Computed values

## ordered Si0.25Ge0.75 (space group P-4m2)
revPBE results
V/N: 23.2 Å3/atom

## ordered Hf0.5Ti0.5O2 (space group C2/m)
MACE-MPA-0 (machine-learned potential) results
V/N: 13.0 Å3/atom

## HfTaN2 (space group Amm2)
DFT-PBEsol results
distance from hafnium to the furthest atom in its first coordination sphere: 2.253 Å

## CaHf2O5 (space group Cmcm)
HSE06@PBE results
calculated band gap Eg: 6.45 eV

## ordered HgSe0.2Te0.8 (space group I4/mmm)
hybrid DFT (HSE06) results
calculated band gap Eg: 0.00 eV

## Au3Cu3Bi2 (space group Amm2)
PET-OMAD-S (machine-learned potential) results
remark: without LO-TO splitting
ω_max(Γ): 196 1/cm

## Ga3AlP3As (space group Cm), ε_biax = -1.5% in the (010) plane
DFT-PBE results
V/N: 21.4 Å3/atom

## Mg2ZnO3 (space group P-3m1), [0001] axis strained uniaxially by +2%
DFT (LDA) results
strain energy: 3.571 meV per atom
tension-positive uniaxial stress: 6.269 GPa